First-principles data

| crystal | system | functional | remark | result |
|---|---|---|---|---|
| amorphous InGaZnO4 (cooled at 270 K/ps) | O atom (neighbours Ga at 1.88 Å (which has 4 O), Ga at 1.97 Å (5 O), In at 2.24 Å (5 O), In at 2.55 Å (6 O)), defect-free, quenched sample 3 | r²SCAN ΔSCF | not checked against measurements; a learned potential made the glass | XPS chemical shift ΔEb of the O 1s level relative to its mean in the defect-free film 0.20 eV |
| α-cristobalite SiO2(101) with 4.9 single silanols per nm² | O atom (in C6H20Hf2N3O3; bonded to 2 Hf) of the adsorbed product of the step Hf-O-H* + Hf(NMe2)4 → Hf-O-Hf(NMe2)3* + HNMe2 (earlier: HfCl4 binds at O-H and loses Cl as HCl, then H2O replaces the grafted group's Cl with OH, releasing HCl (three times)), coverage 0.61 per nm² | HSE06 ΔSCF on r²SCAN+rVV10 geometries | not checked against measurements; the product may have lower forms | ΔEB(O 1s) relative to O bound to 2 H in H2O(g) -4.39 eV |